Simulation summary

When Be on Al's site next to a vacancy of N in wurtzite AlN (P63mc) (charge -1, spin 1/2, about Cs symmetry) is calculated with HSE, the integrated spin density summed over all Al sites is 0.71 electrons, the integrated spin density summed over all Be sites is 0.01 electrons and the integrated spin density summed over all N sites is 0.28 electrons. When the Si-Ga pair (SiAl–GaAl) in theta-Al2O3 (C2/m) (S = 1/2 center of charge 0 and roughly C1 symmetry, on one Al site coordinated by 4 O at 1.77 Å on average and another by 4 O at 1.77 Å on average) is calculated with r2SCAN on HSE06 geometries (remark: this charge is never the stable one), the integrated spin density summed over all Al sites is 0.05 electrons, the integrated spin density summed over all Ga sites is 0.24 electrons, the integrated spin density summed over all O sites is 0.46 electrons and the integrated spin density summed over all Si sites is 0.25 electrons.